First-principles data

Calculations on Hf3NbC2Si2 in P3m1 with DFT (PBEsol) (remark: without LO-TO splitting) yield a highest Γ-point phonon frequency of 605 1/cm.